Calculated properties

r2SCAN predicts that Ag1 Co2 Sn4 (No. 166) has a crystallographic density Dx of 8.495 g/cm^3, an average distance from each atom to its closest neighbor of 2.619 Å, an a of 4.174 Å, a length of lattice vector c of 27.22 Å and a mean bond length between the Co site and its 8 nearest neighbours of 2.636 Å. HSE06 gives MgZnHg2SeTe3 (Amm2) a crystallographic density Dx of 6.278 g/cm^3, an average distance from each atom to its closest neighbor of 2.666 Å, an a of 8.904 Å, a b of 8.958 Å and a length of lattice vector c of 12.64 Å. r2SCAN gives Ca1 La3 Pt2 Si2 (No. 8) a crystallographic density Dx of 7.364 g/cm^3, an average distance from each atom to its closest neighbor of 2.778 Å, an a of 11.44 Å, a b of 8.719 Å, a length of lattice vector c of 8.912 Å and a conventional-cell β of 113.6 degrees. HSE06 predicts that ordered In₀.₈Al₀.₂P₀.₆Sb₀.₂As₀.₂ (No. 9) (P1 ordering, 100% unlike pairs) has a crystallographic density Dx of 4.829 g/cm^3, an average distance from each atom to its closest neighbor of 2.531 Å, an a of 7.318 Å, a b of 21.16 Å, a length of lattice vector c of 7.318 Å and a conventional-cell β of 109.7 degrees. r2SCAN predicts that B5 N1 P2 Sb2 (No. 160) has a crystallographic density Dx of 4.698 g/cm^3, an average distance from each atom to its closest neighbor of 1.915 Å, an a of 3.345 Å, a length of lattice vector c of 40.87 Å and a mean bond length between the N site and its 4 nearest neighbours of 1.878 Å. r2SCAN+rVV10 gives ordered As₂Se₀.₅S₀.₅ (No. 164) a crystallographic density Dx of 5.277 g/cm^3, an average distance from each atom to its closest neighbor of 2.540 Å, an a of 3.646 Å, a length of lattice vector c of 22.45 Å and an average As-site bond length (first coordination sphere) of 2.732 Å. r2SCAN+rVV10 gives ordered ZrSSe₀.₅Te₀.₅ (No. 8) a crystallographic density Dx of 4.844 g/cm^3, an average distance from each atom to its closest neighbor of 2.638 Å, an a of 14.15 Å, a b of 3.781 Å, a length of lattice vector c of 6.548 Å and a conventional-cell β of 117.5 degrees. r2SCAN gives Bi3 Cs1 K1 (No. 69) a crystallographic density Dx of 5.747 g/cm^3, an average distance from each atom to its closest neighbor of 3.330 Å, an a of 9.116 Å, a b of 11.35 Å, a length of lattice vector c of 17.85 Å and a mean bond length between the Bi site and its 2 nearest neighbours of 2.974 Å. r2SCAN predicts that Pd3 Pt3 Ru2 (No. 21) has a crystallographic density Dx of 15.66 g/cm^3, an average distance from each atom to its closest neighbor of 2.744 Å, an a of 5.498 Å, a b of 7.755 Å, a length of lattice vector c of 5.504 Å and a mean bond length between the Ru site and its 12 nearest neighbours of 2.748 Å. PBEsol gives N2 O1 Ta1 Y1 (No. 12) a crystallographic density Dx of 8.585 g/cm^3, an average distance from each atom to its closest neighbor of 2.090 Å, an a of 7.712 Å, a b of 7.804 Å, a length of lattice vector c of 5.568 Å and a conventional-cell β of 133.6 degrees. PBEsol predicts that As1 Zn4 (No. 221) has a crystallographic density Dx of 5.011 g/cm^3, an average distance from each atom to its closest neighbor of 2.606 Å, an a of 4.813 Å and a mean bond length between the As site and its 6 nearest neighbours of 2.407 Å. r2SCAN predicts that C4 Si1 Ta2 V1 (No. 160) has a crystallographic density Dx of 10.12 g/cm^3, an average distance from each atom to its closest neighbor of 2.113 Å, an a of 3.033 Å, a length of lattice vector c of 30.22 Å and a mean bond length between the V site and its 6 nearest neighbours of 2.145 Å. r2SCAN predicts that Hf1 O4 W1 (No. 109) (remark: doubtful) has a crystallographic density Dx of 9.957 g/cm^3, an average distance from each atom to its closest neighbor of 1.991 Å and a mean bond length between the Hf site and its 6 nearest neighbours of 2.107 Å. r2SCAN predicts that inverse Heusler Mn2CoSi (F-43m) (remark: doubtful) has a crystallographic density Dx of 7.300 g/cm^3, an average distance from each atom to its closest neighbor of 2.441 Å, an a of 5.637 Å and a mean bond length between the Mn site and its 8 nearest neighbours of 2.441 Å. r2SCAN+D3(BJ) gives Al2 Se4 Zn1 (No. 166) a crystallographic density Dx of 4.443 g/cm^3, an average distance from each atom to its closest neighbor of 2.383 Å, an a of 3.834 Å and a mean bond length between the Zn site and its 6 nearest neighbours of 2.599 Å. As measured, Al2 Se4 Zn1 (chalcopyrite type, I-4) has a density of 4.37 g/cm³. r2SCAN predicts that Ag1 Mg2 Sr1 (No. 63) has a crystallographic density Dx of 3.750 g/cm^3, an average distance from each atom to its closest neighbor of 2.963 Å, an a of 4.469 Å, a b of 11.40 Å, a length of lattice vector c of 8.488 Å and a mean bond length between the Ag site and its 9 nearest neighbours of 3.023 Å. HSE06 gives CaAl2Te4 (P-42m) a crystallographic density Dx of 3.882 g/cm^3, an average distance from each atom to its closest neighbor of 2.697 Å, an a of 5.973 Å, a length of lattice vector c of 7.247 Å and a mean bond length between the Ca site and its 4 nearest neighbours of 3.053 Å. PBEsol gives SrYGa8 (C2/m) a crystallographic density Dx of 6.172 g/cm^3, an average distance from each atom to its closest neighbor of 2.638 Å, an a of 11.21 Å, a b of 4.542 Å, a length of lattice vector c of 8.372 Å and a conventional-cell β of 112.1 degrees. r2SCAN+D3(BJ) gives C6 Cl4 F8 N2 O6 (No. 2) a crystallographic density Dx of 2.145 g/cm^3, an average distance from each atom to its closest neighbor of 1.378 Å, an a of 5.579 Å, a b of 6.094 Å, a length of lattice vector c of 11.80 Å and an average Cl-site bond length (first coordination sphere) of 1.784 Å. PBEsol predicts that BaCdPt (P4/nmm) has a crystallographic density Dx of 9.433 g/cm^3 and an a of 4.437 Å. r2SCAN predicts that ordered Mg₀.₂Hg₀.₈S₀.₄Se₀.₆ (No. 160) has a crystallographic density Dx of 6.810 g/cm^3, an average distance from each atom to its closest neighbor of 2.591 Å, an a of 4.267 Å, a length of lattice vector c of 52.32 Å and a mean bond length between the Hg site and its 4 nearest neighbours of 2.635 Å. r2SCAN predicts that Au2 Hg1 S2 Sn1 Te2 (No. 42) has a crystallographic density Dx of 7.498 g/cm^3, a b of 8.837 Å and a mean bond length between the Au site and its 4 nearest neighbours of 2.631 Å. rev-vdW-DF2 predicts that Te4 Zr3 (No. 166) has a crystallographic density Dx of 6.850 g/cm^3, an average distance from each atom to its closest neighbor of 2.909 Å, an a of 3.879 Å, a length of lattice vector c of 43.77 Å and a mean bond length between the Zr site and its 6 nearest neighbours of 2.930 Å. r2SCAN gives Ga3AlAs4 (Cm) a crystallographic density Dx of 4.875 g/cm^3, an average distance from each atom to its closest neighbor of 2.452 Å, an a of 14.89 Å, a b of 4.000 Å, a length of lattice vector c of 6.923 Å and a conventional-cell β of 117.7 degrees. r2SCAN predicts that Au1 Cu1 In1 Zr1 (No. 216) has a crystallographic density Dx of 10.75 g/cm^3, an average distance from each atom to its closest neighbor of 2.860 Å, an a of 6.605 Å and a mean bond length between the Au site and its 8 nearest neighbours of 2.860 Å. r2SCAN gives Ga1 O4 P1 (No. 88) (at 6 GPa) a crystallographic density Dx of 4.538 g/cm^3, an average distance from each atom to its closest neighbor of 1.592 Å and a mean bond length between the Ga site and its 4 nearest neighbours of 1.852 Å. Measurements on Ga1 O4 P1 (trigonal, P3121) at ambient pressure find a density of 3.567 g/cm³. r2SCAN predicts that InTiPt6 (P4/mmm) has a crystallographic density Dx of 17.68 g/cm^3, an average distance from each atom to its closest neighbor of 2.757 Å, an a of 3.970 Å, a length of lattice vector c of 7.945 Å and a mean bond length between the In site and its 12 nearest neighbours of 2.854 Å. r2SCAN gives Cr1 Cs1 H6 Mg1 Rb1 (No. 156) (AFM, alternating (101̄0) planes) a crystallographic density Dx of 2.964 g/cm^3 and an average distance from each atom to its closest neighbor of 2.059 Å. r2SCAN+D3(BJ) gives Ag2 Ba1 Bi4 (No. 65) a crystallographic density Dx of 9.389 g/cm^3, an average distance from each atom to its closest neighbor of 2.990 Å, an a of 4.714 Å, a b of 19.08 Å, a length of lattice vector c of 4.676 Å and a mean bond length between the Ag site and its 5 nearest neighbours of 2.922 Å. PBEsol gives ordered K₀.₅Li₀.₅NbSe₃ (No. 146) a crystallographic density Dx of 4.123 g/cm^3, an average distance from each atom to its closest neighbor of 2.561 Å, an a of 6.372 Å, a length of lattice vector c of 24.24 Å and an average Se-site bond length (first coordination sphere) of 2.598 Å. r2SCAN gives ordered Hf₀.₅Zr₀.₅SnS₄ (No. 12) a crystallographic density Dx of 4.462 g/cm^3, an average distance from each atom to its closest neighbor of 2.552 Å, an a of 12.80 Å, a b of 7.343 Å, a length of lattice vector c of 7.339 Å and a conventional-cell β of 124.5 degrees. r2SCAN gives Cs3 Os1 S4 (No. 139) a crystallographic density Dx of 4.433 g/cm^3, an average distance from each atom to its closest neighbor of 2.746 Å, an a of 8.177 Å, a length of lattice vector c of 8.035 Å and an average Cs-site bond length (first coordination sphere) of 3.670 Å.